At the r2SCAN+rVV10 level, Bi2CrSbS6 [P21/c] shows a formation energy of -0.53 eV atom⁻¹.